Simulation summary

r2SCAN run on Ag segregated at the Σ3 (112)[1-10] symmetric tilt grain boundary in fcc Rh, substituting on the most compressed Rh site, one solute atom per 0.71 nm² (remark: this method missed its lab check) finished: segregation energy relative to a substitutional site in bulk Rh (negative = favorable segregation) = 0.05 eV